{"compound": "perovskite SrTiO3 with 1 Sr replaced by La and 1 Ti by Al in a supercell of 4 formula units", "system": "minimum-energy configuration among those tried, (110) film, biaxial strain ε∥ = 0%, SG P1, apc ≤ bpc", "method": "DFT-PBEsol", "remark": "not checked against measurements; for one orientation of the dopants; omits the quantum motion that keeps real SrTiO3 non-polar; includes local shifts around the defects", "mean polar off-centring of titanium along the a axis [angstrom]": 0.003, "mean polar off-centring of titanium along the b axis [angstrom]": 0.025, "average Ti polar off-centering along c [angstrom]": 0.006}
{"compound": "Ga-substituted perovskite SrTiO3 (1 Ga_Ti + 1 H_i per 8 f.u.)", "system": "lowest in energy of the configurations tested, no applied stress, space group Pm, referred to pseudocubic axes a ≤ b ≤ c", "method": "r²SCAN+rVV10", "remark": "not checked against measurements; functionals disagree on whether it's polar; its symmetry isn't settled; omits the quantum motion that keeps real SrTiO3 non-polar; includes local shifts around the defects", "mean polar off-centring of titanium along the a axis [angstrom]": 0.014, "mean polar off-centring of titanium along the b axis [angstrom]": 0.080, "average Ti polar off-centering along c [angstrom]": 0.000}
{"compound": "perovskite BaTiO3 with 4 Zr for Ti in 8 formula units", "system": "one quasi-random cell, stress-free, space group Cc, pseudocubic axes a ≤ b ≤ c", "method": "DFT (LDA)", "remark": "not checked against measurements; includes local shifts around the defects", "mean polar off-centring of titanium along the a axis [angstrom]": 0.069, "mean polar off-centring of titanium along the b axis [angstrom]": 0.087, "average Ti polar off-centering along c [angstrom]": 0.087}
{"compound": "rutile TiO2 with 1 substitutional Mg_Ti and 1 interstitial Mg in 8 formula units", "system": "energetically most favorable arrangement found, stress-free (P1), referred to the ideal rutile cell with a ≤ b", "method": "DFT-PBEsol", "remark": "not checked against measurements; undoped rutile TiO2 comes out much too soft; includes local shifts around the defects", "mean polar off-centring of titanium along the a axis [angstrom]": 0.064, "mean polar off-centring of titanium along the b axis [angstrom]": 0.066, "average Ti polar off-centering along c [angstrom]": 0.021, "ionic polarisation using formal charges [μC/cm2]": 9.9}
{"compound": "perovskite (CaTiO3)_8 cell with Ga occupying 1 and Nb occupying 1 of the Ti positions", "system": "lowest-energy config. found, stress = 0, SG P1, pseudocubic a ≤ b ≤ c", "method": "DFT-PBEsol", "remark": "not checked against measurements; functionals disagree on how polar it is; includes local shifts around the defects", "mean polar off-centring of titanium along the a axis [angstrom]": 0.022, "mean polar off-centring of titanium along the b axis [angstrom]": 0.018, "average Ti polar off-centering along c [angstrom]": 0.028}
{"compound": "Ca-substituted perovskite SrTiO3 (4 Ca on Sr sites per 8 formula units)", "system": "epitaxial (110) film, in-plane biaxial strain of -2%, single quasirandom supercell in space group Pm, a ≤ b in pseudocubic notation", "method": "DFT (LDA)", "remark": "not checked against measurements; the perovskite cell's tilts and polarity may come from its cation order; for one orientation of the dopants; omits the quantum motion that keeps real SrTiO3 non-polar; includes local shifts around the defects", "mean polar off-centring of titanium along the a axis [angstrom]": 0.013, "mean polar off-centring of titanium along the b axis [angstrom]": 0.123, "average Ti polar off-centering along c [angstrom]": 0.000}
{"compound": "rutile TiO2 with 2 Y for Ti and 1 O vacancy in 8 formula units", "system": "lowest arrangement found, (101) film clamped to the lattice of IrO2, space group P1, the ideal rutile cell's axes", "method": "DFT (LDA)", "remark": "not checked against measurements; the rutile cell is partly reconstructed; undoped rutile TiO2 comes out much too soft; includes local shifts around the defects", "mean polar off-centring of titanium along the a axis [angstrom]": 0.078, "mean polar off-centring of titanium along the b axis [angstrom]": 0.134, "average Ti polar off-centering along c [angstrom]": 0.034}
{"compound": "(La, Sc) co-doped Ruddlesden-Popper Sr2TiO4 (1 La on Sr sites and 1 Sc on Ti sites per 4 formula units)", "system": "lowest arrangement found, stress-free, space group P1, the ideal Ruddlesden-Popper cell's axes a ≤ b", "method": "DFT (LDA)", "remark": "not checked against measurements; includes local shifts around the defects", "mean polar off-centring of titanium along the a axis [angstrom]": 0.003, "mean polar off-centring of titanium along the b axis [angstrom]": 0.012, "average Ti polar off-centering along c [angstrom]": 0.027}